DFT results

The (100) facet of Zr$_6$PtPd in #139 (11.7 Å thick film) was studied in HSE12s, where its density of states within about 0.2 eV of the Fermi level equals 0.812 states/eV per atom.

Within r²SCAN, the neutral Zn vacancy (VZn) in FeIr$_4$ZnGa$_2$ in #123 (supercell size: 32 atoms) is found to have a density of states within about 0.4 eV of the Fermi level of 0.275 states/eV per atom, a spin polarisation near the Fermi level of 16.80 %, a net spin moment of the cell of 16.92 μB and a largest spin moment on one atom of 3.409 μB.